r²SCAN gives Mg6ZnCdS8 (P-1) an effective mass of electrons of 0.35 m₀.
GGA-PBEsol gives W₂Nb(10-10) (P-3m1) (3.9 Å thick film) a surface energy γ of 3.6 J/m².
r2SCAN+D3(BJ) gives tetragonal LaC₂ a DOS within ~0.2 eV of EF of 0.312 states/eV per atom and an average electron speed at the Fermi level of 7.791 10⁵ m/s.
PET-MAD-S 1.6 (machine-learned potential) gives a substitutional Cd impurity at the Al site (CdAl) in ordered Ga₀.₇₅Al₀.₂₅As₀.₇₅Sb₀.₂₅ (Pm) (substituted fraction x = 1/4) a substitution energy E_sub of 1.0 eV.
GGA-PBE predicts that Nb₂Ta₂CN₃(11-20) (P3m1) (4.5 Å thick film) has a vacuum work function of 4.0 eV.
GGA-PBEsol predicts that the neutral Sc vacancy (VSc) in orthorhombic ScLaO₃ (simulation box of 40 atoms) has an average outward relaxation of the first-neighbor shell around the defect of 0.111 Å and a largest displacement of a host atom of 0.220 Å.
GGA-PBEsol gives a neutral Ru antisite on the Pt site (RuPt) in PtRu₂ (R32) (simulation box of 24 atoms) a DOS within ~0.4 eV of EF of 1.062 states/eV per atom.
GGA-PBEsol gives NbTiO₄(100) (Cmmm) (6.6 Å thick film) a vacuum work function of 4.7 eV.
PBE+D3(BJ) predicts that the neutral S vacancy (VS) (site 2 of 8) in Nb₂HfSnS₈ (P3m1) (simulation box of 48 atoms) has a DOS within ~0.4 eV of EF of 0.424 states/eV per atom.
r²SCAN predicts that Cr₂Nb₂CN(110) (P4mm) (8.6 Å thick film) (remark: doubtful) has a DOS within ~0.2 eV of EF of 0.539 states/eV per atom.
GGA-PBEsol predicts that ReTiSi (P-62m) has a DOS within ~0.2 eV of EF of 0.240 states/eV per atom.
GGA-PBE gives AlCo₂Nb (P4/mmm) an average volume per atom of 13 Å^3/atom.
HSE06+D3(BJ)-ATM gives the neutral Al self-interstitial (Alᵢ) in ordered Ga₀.₅Al₀.₅N (Cm) (simulation box of 36 atoms) a total spin magnetic moment of the cell of 1 μ_B and a largest local magnetic moment (spin contribution) of 0.055 μ_B.
GGA-PBEsol gives AlSc₃(111) (Pm-3m) (5.1 Å thick film) an average nearest-neighbor distance ⟨dNN⟩ of 2.932 Å, a film thickness t from the outermost nuclear positions of 2.575 Å and a shortest interatomic distance of 2.932 Å.
GGA-PBE gives SbIn₂Bi₃ (P-6m2) a DOS within ~0.4 eV of EF of 0.570 states/eV per atom.
GGA-PBE gives GaLiHf(11-20) (P-6m2) (11.0 Å thick film) a DOS within ~0.2 eV of EF of 1.006 states/eV per atom.
HSE06@PBE gives a sheet of InI (Cmcm) (3 layers) a calculated E_gap of 2.0 eV.
LDA gives Al₄CuPt (P4/mmm) (remark: doubtful: it includes the strain energy of another functional's geometry) a heat of formation of -0.5 eV atom⁻¹.
MACE-MPA-0+D3(BJ) (machine-learned potential) predicts that ordered Sn₀.₂₅Ge₀.₂₅Si₀.₅O₂ (P1) has a Debye temperature from elastic constants of 335.0 K.
GGA-PBE predicts that a substitutional Pt impurity at the Ni site (PtNi) in NiSi (Pmmn) (substituted fraction x = 1/16) has a DOS within ~0.4 eV of EF of 0.277 states/eV per atom.
r²SCAN gives a neutral Hf antisite on the Zr site (HfZr) in ordered Hf₀.₇₅Zr₀.₂₅O₂ (I-42m) (simulation box of 48 atoms) an average outward relaxation of the first-neighbor shell around the defect of -0.012 Å and a largest displacement of a host atom of 0.012 Å.
rVV10 gives CuAl (C2/m) a DOS within ~0.2 eV of EF of 0.334 states/eV per atom.
LAK predicts that PbAl₃ (Pm-3m) has an average volume per atom of 21 Å^3/atom.
PBE+D3(BJ) predicts that In4Se3S (C2/m) has an effective mass of electrons of 0.09 m₀.
GGA-PBEsol predicts that NiPdSi₂(001) (P2₁) (4.6 Å thick film) has a vacuum work function of 4.8 eV.
GGA-PBEsol predicts that NiRhAs(100) (P4/nmm) (7.1 Å thick film) has a vacuum work function of 4.9 eV.
GGA-PBEsol gives a two-dimensional (2D) nanosheet of Sn₂Pb₂S₃O a CBM depth below vacuum of 2.6 eV.
GGA-PBE predicts that ordered Ga₀.₇₅Al₀.₂₅P₀.₅As₀.₅(010) (Cm) (4.0 Å thick film) has an ionization potential (IP) of 5.5 eV.
GGA-PBEsol predicts that ordered ZrCoP₀.₅Sb₀.₅(11-20) (R3m) (4.2 Å thick film) has a CBM depth below vacuum of 3.2 eV.
r²SCAN gives a substitutional Al impurity at the Ge site (AlGe) in rhombohedral CsGeBr₃ (R3m) (substituted fraction x = 1/7) a largest local magnetic moment (spin contribution) of 0.163 μ_B.
GGA-PBE gives epsilon-TaN(10-11) (P-62m) (9.7 Å thick film) (remark: doubtful: it includes the strain energy of another functional's geometry) a surface energy γ of 2.4 J/m².
r²SCAN gives LiRhAl2 (Fm-3m) a calculated E_gap of 0.0 eV.